DFT results

- Al3 Co1 Ge2 Sc3 (P6̄2m, hexagonal), +1.5% equibiaxial strain in (101̄0): r²SCAN+rVV10 V/N 17.0 Å3/atom
- Cl6 Li1 Na1 Sn2 (R3, rhombohedral): DFT-LDA average electron effective mass 1.17 m_0
- CsRbZn2P2 (P-3m1): RS-DDH calculated bandgap 1.24 eV
- Ba1 I1 Sb1 Sr1 (R3m, rhombohedral): r2SCAN meta-GGA calculated smallest direct gap 1.552 eV
- Ca3PbF8 (Pm-3m): HSE06 hybrid DFT formation enthalpy -3.64 eV atom⁻¹
- Ag3 Hf1 Na1 Se4 (P4̄3m, cubic): GW (G₀W₀@HSE06) calculated smallest direct gap 2.926 eV
- Au1 Ca2 P1 (Fm3̄m, cubic): SOGGA11 bulk elastic modulus 47 GPa
- Ba1 Mg1 Se4 Zr1 (P4/nbm, tetragonal), (001) biaxial strain, ε∥ = +2.4%, ε⊥ = 0: DSH calculated bandgap 4.22 eV